Computed values

[rev-vdW-DF2] hcp scandium: shortest Sc-Sc distance = 3.181 Å